| Crystal | Case | Functional | Remark | ε(+4/+2) − E_VBM, a-In3GaZn2O8 [eV] |
|---|---|---|---|---|
| oxygen vacancy with 2 incorporated hydrogen atoms near the interface of amorphous Al2O3 on amorphous In3GaZn2O8 | 0.4 Å into the amorphous Al2O3 from interface 2 | TASK | one site in one model; the passivant doesn't stay bonded at the defect; the defect moves or rebonds away from this site; includes a wider rearrangement of the stack; its depth differs with its charge; the same calculation in HSE06 missed its lab check | 1.22 |
| an O vacancy with added 2 H near the interface of amorphous HfO2 on amorphous In3GaZn2O8 | 2.9 Å into the amorphous In3GaZn2O8 from interface 1 | hybrid DFT (HSE06) | one site in one model; the glass itself may hold the carrier; the passivant doesn't stay bonded at the defect; includes a wider rearrangement of the stack; this method missed its lab check | 2.04 |